aqueous cleavage of the Si-As bond of SiH2(OH)-AsH2 (a cluster model of arsenic-doped silicon) by HF with H3O⁺, 3 extra explicit H2O, [preassociated etchant] = 1 M, associative mechanism / LC-ωPBE-D3(BJ)/SMD//B3LYP-D4 (remark: this method missed its lab check; in ωB97M-V/SMD it lies below a neighboring minimum, so is no barrier from that side) / free energy of the third activated complex (H transfer) relative to the sum of the individual reactant free energies at 25 °C: 15.0 kJ/mol
GeH4 on the (111) face of fluorinated bixbyite In2O3 with 3.4 bridging F/nm², coverage 0.56 per nm², reacted: split into GeH3 (on O) and H (on O), 1 Ge-H bond opened / r²SCAN+rVV10 (remark: not checked against measurements; electrons probably enter the slab's conduction band, so it's sensitive to the cell and method; other products may be lower) / ΔE_ads, reactive, from the gas phase (exothermic < 0): -0.58 eV
Pd2In [Pnma], (001) top surface, current in that plane and perpendicular to [010], single crystal with fully diffuse surfaces / r²SCAN + a Boltzmann size-effect model (remark: not checked against measurements; its bulk resistivity comes from a calculation that missed its lab check) / 295 K resistivity of a square nanowire, 5 nm × 5 nm cross-section: 85.6 μΩ·cm / 295 K resistivity of a square nanowire, 10 nm × 10 nm cross-section: 54.5 μΩ·cm / 295 K resistivity of a square nanowire, 20 nm × 20 nm cross-section: 38.4 μΩ·cm
hydroxyl-covered monoclinic HfO2(-111) with OH densities of 2.3 nm⁻² (terminal) and 2.3 nm⁻² (bridging), surface Hf atom (bonded to 6 O, and to O of the adsorbate; 1.8 Å below the adsorbate-free surface's top heavy atom) beside the adsorbed product of the step O-H* + O-Ti(OiPr)3* → (O)2Ti(OiPr)2* + iPrOH (earlier: Ti(OiPr)4 binds at O-H and loses OiPr as iPrOH), θ = 0.76 nm⁻² / r²SCAN on r²SCAN+rVV10 geometries (remark: the product may have lower forms) / Bader charge on Hf in the ground state: 2.67 e / final-state Bader charge of Hf, including the core-hole charge: 2.80 e
interstitial O near the interface of amorphous Hf0.5Zr0.5O2 on amorphous SiO2, 5.8 Å into the amorphous Hf0.5Zr0.5O2 from interface 2, bonded to 2 O at charge +2, bonded to 1 Hf + 2 Zr at charge -2 / HISS (remark: one site in one model; the defect moves or rebonds away from this site; not converged with the cell's size; its depth differs with its charge; the same calculation in HSE06 missed its lab check) / U_eff (q = -1): -1.43 eV
gaseous Nb(OEt)5, name: pentaethoxoniobium / binary-encounter-Bethe (BEB) theory on G0W0 levels//ωB97X-D3(BJ) (remark: not checked against measurements) / total electron impact ionisation cross-section at 70 eV: 44.1 Å² / total electron impact ionisation cross-section at 100 eV: 43.5 Å² / total electron impact ionisation cross-section at 200 eV: 35.2 Å² / total electron impact ionisation cross-section at 500 eV: 21.0 Å² / total electron impact ionisation cross-section at 1000 eV: 12.8 Å²
α-quartz SiO2 [P3221, No. 154], magnesium-for-silicon substitution paired with a nitrogen-for-oxygen substitution, lowest-energy structure taken separately for each charge / HSE (remark: the supercell may bias an open shell's anisotropy; not checked against measurements) / lowest principal value of the elastic dipole tensor for q = +2, EF = E_VBM (positive = expansive): -3.6 eV / intermediate principal value of the elastic dipole tensor (positive = expansive) for charge state +2, Fermi level at the VBM: 1.1 eV / largest principal value of the elastic dipole tensor in charge state +2 with the Fermi level at the VBM (positive for lattice expansion): 7.4 eV
bare, unpassivated (110) GaAs, W atom (bonded to 6 F, and to As of the surface) of intact adsorbed WF6, θ = 0.74 nm⁻² / PBEsol ΔSCF on r²SCAN+rVV10 geometries (remark: its lab check passed, but had no case like this; its calibration, in a metal, may not carry over; less sure, as electrons probably drifted into a level that the hole pulls down; less sure for a transition metal in a compound) / W 4f7/2 core ionization energy (relative to the vacuum level of the surface with no adsorbate, calibrated using one experimental peak): 40.58 eV
β-Si3N4(0001) covered with NH2 (6.0 nm⁻²) and NH (6.0 nm⁻²), band of the bend of CH bonded to two C and Ru (mixed with the C-C stretch of CH bonded to two C and Ru; the 3rd highest in wavenumber of 4 such; 2 modes per cell) at the reacting site after the step N-H* + RuCp2 → N-Ru(C5H5)* + CpH, 1.5 nm² surface cell / rev-vdW-DF2 (remark: such values missed their lab check in r2SCAN+rVV10; the product may have lower forms) / ω_harm (intensity-weighted mean): 978 cm^-1
wurtzite AlN, germanium-for-aluminum substitution paired with a magnesium-for-aluminum substitution, lowest-energy structure taken separately for each charge / HSE (remark: the pair may not be bound; not checked against measurements) / ε(0/-2) − E_VBM at ΔV/V = -1.5% (hydrostatic): 5.269 eV / ε(0/-2) − E_VBM at ΔV/V = +1.5% (hydrostatic): 5.085 eV / (0/-2) charge transition level above the VBM at -2% biaxial strain in the (001) plane: 5.410 eV / (0/-2) charge transition level above the VBM at +2% biaxial strain in the (001) plane: 4.905 eV / ε(0/-2) − E_VBM for the lowest-energy orientation under [100] uniaxial stress at -1% strain: 5.224 eV / ε(0/-2) − E_VBM for the lowest-energy orientation under [100] uniaxial stress at +1% strain: 5.127 eV
cubic ZnSe, zinc vacancy, spin magnetic moments of 0 and 1 μB in charge states 0 and -1, respectively, metastable in charge state -1 / DD-r²SCAN / E(0/-1) - E_VBM: 0.60 eV / E_CBM - E(0/-1): 2.21 eV
SiF3CH3* dissociation to SiF2CH3* and F* on Mo/Si-terminated t-MoSi2(110) / RPBE//rev-vdW-DF2 (remark: DFT didn't follow the whole path; the reactant is unbound in this method, so this means little) / transition-state energy relative to the adsorbed reactant: 0.95 eV
single quintuple layer of Al2SeTe2 in the α-In2Se3 type with Se-Al-Te-Al-Te atomic sheets from the bottom, a polar AbBaC stacking with its lattice relaxed independently, compared with the polar form whose tetrahedral metal is at the bottom / LDA (remark: not checked against measurements; rough, as the gap is nearly or fully closed; the gap closes away from the polar form, so it's sensitive to the k-mesh) / E − E_polar: -6.24 meV per 5-atom cell
Si-I, antimony on a lattice site paired with the silicon self-interstitial, spin magnetic moments of 0 and 1 μB in charge states +3 and +2, respectively, metastable in charge state +2 / HISS + one-dimensional multiphonon theory with HSE06 coupling (remark: the pair isn't bound at some charges; the carrier changes its orbital on the way; such values missed their lab check badly, and real capture can be far faster) / σp(T = 300 K) for direct multiphonon capture of a hole at a defect of charge +2: 7.2e-18 cm²
Ni_5/1T-PtSe2 (monolayer), energetically preferred 3D or upright adsorption geometry / r²SCAN+rVV10 (remark: the heaped form may be barely stable, or a saddle) / shortest Ni-Ni distance in the cluster: 2.30 Å / shortest distance to a surface Se atom: 2.28 Å / Bader net charge on the supported cluster (positive = electron-deficient): 0.88 e / sum of the Hirshfeld spin moments of the cluster atoms: 3.3 Bohr magnetons / adhesion energy relative to the free cluster frozen in its supported geometry (positive = bound): 5.40 eV
F on O's site in amorphous In-Ga oxide (In:Ga = 2:1) / HSE06 (relaxed in HSE06) (remark: a learned potential made the glass; not checked against measurements; the sites that gave a value needn't be typical; some of the neutral vacancies are shallow in r2SCAN, and may ionise in a larger cell) / standard deviation over sites of the Fermi level, counted upwards from the conduction band minimum, at which the ion takes two electrons and parts into a neutral O vacancy and a distant ion (charge +1): 0.14 eV